Q: What does HSE06 give for CaMnF6 (R-3) (+0.5% biaxial strain in the (0001) plane)?
A: The largest atomic spin magnetic moment is 2.645 μB.

Q: What does LDA (VWN) give for rhombohedral Sc2Co3Ga (R-3m, No. 166)?
A: The density of states N(E) averaged over approximately E_F ± 0.2 eV is 1.186 states/eV per atom.

Q: What does PET-OMat-S (machine-learned potential) give for rhombohedral V2WB6 (R-3m, No. 166)?
A: The Voigt–Reuss–Hill shear modulus is 199.3 GPa, the Young's modulus (Voigt–Reuss–Hill average) is 478.8 GPa, the elastic modulus C11 is 611.9 GPa, the elastic modulus C12 is 96.01 GPa, the elastic modulus C13 is 157.7 GPa and the elastic modulus C33 is 387.0 GPa.

Task: estimate the PBEsol result for tetragonal K4H3F (I4/mmm, No. 139) (at a pressure of 1.5 GPa).
Answer: atomic volume 19 Å3/atom

Task: estimate the TASK result for orthorhombic Ca2SnSe2S (Imm2, No. 44) (+2.25% equibiaxial strain in (001), other strain components zero).
Answer: theoretical direct gap E_g,dir 2.098 eV

Task: estimate the PET-MAD-S 1.6 (machine-learned potential) result for Ir2SnPb3 (Pn-3m).
Answer: B_0 93 GPa

Q: What does HSE06 give for tetragonal SrMn2Bi2 (I4/mmm, No. 139) (at a pressure of 0.5 GPa)?
A: The theoretical bandgap is 0.5 eV.

Task: estimate the PBEsol result for rhombohedral BaCuZn2 (R3m, No. 160).
Answer: orientationally averaged ρλ figure of merit 13.25 10⁻¹⁶ Ω m², ρλ perpendicular to the c-axis 11.44 10⁻¹⁶ Ω m², product of resistivity and electron mean free path along the c direction 19.38 10⁻¹⁶ Ω m² and VRH Poisson's ratio 0.345

Task: estimate the LDA result for Pb4SnSe2Te3 (R3m) (remark: doubtful).
Answer: electron band mass 0.11 mₑ

Task: estimate the HSEsol result for trigonal LaZrCo2Pb2 (P-3m1, No. 164).
Answer: atomic volume 21 Å3/atom

Q: What does PBEsol give for PrMnSi (P4/nmm) (on the lattice of PrRhSi)?
A: The net magnetization is 1.2 μB per atom.

Task: estimate the HSE12s result for orthorhombic Ta6NiPt3 (Amm2, No. 38) (+1.5% equibiaxial strain in (100), other strain components zero).
Answer: theoretical bandgap 0.0 eV

Task: estimate the BEEF-vdW result for tetragonal BaCu2P4 (I4/mmm, No. 139) (remark: without LO-TO splitting).
Answer: highest-frequency Γ mode without LO–TO splitting 452 cm⁻¹

Task: estimate the r2SCAN result for tetragonal MoPd2Zn (I4/mmm, No. 139).
Answer: atomic volume 15 Å3/atom

Q: What does HSE06+BSE give for trigonal BaZrN2O8 (P-3m1, No. 164)?
A: The ground-state direct-exciton binding energy is 0.903 eV and the index of refraction n at a wavelength of 589 nm accounting for electron-hole attraction is 1.919.

Q: What does SevenNet-0+D3(BJ) (machine-learned potential) give for tetragonal Ba2HfS4 (I4/mmm, No. 139)?
A: The atomic volume is 27 Å3/atom.

Q: What does vdW-DF3-opt2 give for monoclinic BaCaPd (P2_1/m, No. 11)?
A: The atomic volume is 36 Å3/atom.

Q: What does G0W0+BSE give for tetragonal BaYF5 (P4/mmm, No. 123)?
A: The ground-state direct-exciton binding energy is 1.205 eV, the lowest bright exciton energy is 8.605 eV and the index of refraction n at a wavelength of 589 nm accounting for electron-hole attraction is 1.642.

Q: What does r2SCAN give for tetragonal InGa2AsP2 (I-4m2, No. 119)?
A: The harmonic average of the effective mass of holes over crystal directions is 0.174 mₑ.

Q: What does HSE06 give for tetragonal InGaAlBP4 (I-4, No. 82) (remark: doubtful: it includes the strain energy of another functional's geometry)?
A: The Ga2AlBP4–In2AlBP4 mixing energy (I-42m endmembers as reference) is 5.454 meV atom⁻¹.

Task: estimate the mBEEF result for tetragonal Rb2MoOBr5 (I4mm, No. 107).
Answer: largest atomic spin magnetic moment 0.925 μB

Q: What does HSE06 give for tetragonal Mg2Pt5Cu (I4/mmm, No. 139)?
A: The density of states N(E) averaged over approximately E_F ± 0.2 eV is 0.468 states/eV per atom.

Task: estimate the r2SCAN result for monoclinic YAgTe2 (P2/m, No. 10).
Answer: ε(0) 16

Task: estimate the r2SCAN result for tetragonal Ta2PdRu5Si4 (I4/mmm, No. 139).
Answer: theoretical density 10.98 g cm⁻³, avg. NN distance r_NN 2.517 Å, lattice parameter a 4.109 Å, c lattice constant 19.45 Å, average distance between Ru and its 13 nearest neighbours 2.734 Å and average distance between Pd and its 13 nearest neighbours 2.730 Å

Task: estimate the PBEsol result for Ba3SiS4O (R3m) (remark: without LO-TO splitting).
Answer: highest-frequency Γ mode without LO–TO splitting 855 cm⁻¹

Task: estimate the r2SCAN result for monoclinic ordered Sr0.5Ca0.5ScPO (Pm, No. 6).
Answer: atomic volume 23 Å3/atom

Q: What does SevenNet-0 (machine-learned potential) give for triclinic ordered Mg0.5Zn0.5SnP1.5Sb0.5 (P1, No. 1)?
A: The Voigt–Reuss–Hill shear modulus is 17.59 GPa, the Young's modulus (Voigt–Reuss–Hill average) is 47.46 GPa, the maximum phonon frequency at Γ (simulation cell) is 328.7 cm⁻¹, the Zn2Sn2P3Sb–Mg2Sn2P3Sb mixing energy (C2 endmembers as reference) is 2.595 meV atom⁻¹, the VRH Poisson's ratio is 0.349 and the longitudinal sound velocity v_l (polycrystalline) is 4.215 km/s.

Q: What does SevenNet-l3i5+D3(BJ) (machine-learned potential) give for tetragonal Zn2SnS4 (I-4, No. 82) (in the unit cell of Zn2SnSe4)?
A: The lowest zone-centre optic mode frequency (negative when imaginary) is 84.61 cm⁻¹.

Q: What does r2SCAN give for monoclinic Sn3Pb3S2Se4 (C2, No. 5) ((010) biaxial strain, ε = -1%)?
A: The atomic volume is 28 Å3/atom.

Q: What does HSE06 give for tetragonal Ru3ZnGa2 (P4/mmm, No. 123)?
A: The lowest zone-centre optic mode frequency (negative when imaginary) is 111.7 cm⁻¹.

Q: What does SevenNet-0+D3(BJ) (machine-learned potential) give for Bi3SbO4F4 (Cm)?
A: The E_form is -1.9 eV atom⁻¹.

Task: estimate the PET-MAD-S 1.6 (machine-learned potential) result for Zr3CuAu2Ga3Sn3 (P-1) (-2% biaxial strain in the (010) plane).
Answer: energy relative to the unstrained structure 8.632 meV atom⁻¹ and average in-plane stress (tensile positive) -3.703 GPa